compound  symmetry  functional  remark  θD from the mean sound velocity [K]
AlIn4AsSb4  Imm2  SevenNet-0+D3(BJ) (machine-learned potential)  -  157.8
InAlBSb3  Imm2  PET-MAD-S 1.6 (machine-learned potential)  -  262.3
Hf6C5O  C2/m  DFT-PBEsol  -  547.4
TaZrHf2Si2  Fmm2  DFT-PBEsol  -  410.2
Sc2CuS2Te2O14  P-1  SevenNet-l3i5 (machine-learned potential)  -  324.6
Ga2NiY  Cmcm  DFT-PBEsol  -  357.8
AlLiK2P2  Ibam  DFT-PBEsol  -  364.3
AuPd2Zr2  Cmcm  DFT-PBEsol  -  274.8
ordered Sc8Se0.5S0.5  P-62m  PET-MAD-S 1.6 (machine-learned potential)  -  416.0
CuRbH2  Fd-3m  DFT-r2SCAN  -  330.3
AgCuAl2S4  I-42m  DFT-PBEsol  -  333.1
SrCaCuSb  I-4m2  optB88-vdW  -  242.2
Pt3NiTi4Ge4  P-43m  DFT-HSE06  -  373.3
CdCu2GeS3Se  Cm  DFT-PBEsol  -  290.2
CaAgGe2  Pnma  DFT-PBEsol  -  259.4
Ni2CoFe3Ge3  Amm2  SevenNet-l3i5 (machine-learned potential)  -  314.7
Sn2AuCu2Ag  Cmcm  DFT-PBEsol  -  209.7
ordered Ba0.5Ca0.5As  P-62m  PET-OMat-S (machine-learned potential)  -  218.0
SnNi2Sb  Pbcm  DFT-PBEsol  -  339.4
ZnLi2SiS2Te2  C2  PET-MAD-S 1.6+D3(BJ) (machine-learned potential)  -  268.7
NiZn3O4  Cmmm  DFT-r2SCAN  not the ground state  529.5
IrMn2N  P-6m2  DFT-PBEsol  -  585.2
LuLiSeS  P1  DFT-HSE06  -  271.9
MgZnGeO4  Cm  rigid-ion Morse (force field)  -  355.9
In2Ag2SeTe3  C2  DFT-PBEsol  -  164.6
TaRb2F2Br4  C2/m  DFT-PBEsol  -  117.5
ZnCd3S3Te  R3m  DFT-PBEsol  -  215.3
Ba2Sr2P2O  I4/mmm  DFT (LDA)  -  288.1
ordered Ba0.75Sr0.25O  Cmmm  DFT-HSE06  -  324.6
AgPd5Ca6  Cmmm  DFT-PBEsol  -  246.8
GaIr2Hf  Fmmm  DFT-r2SCAN  -  323.7
ordered AlAs0.8Sb0.2  Imm2  DFT-PBEsol  -  355.3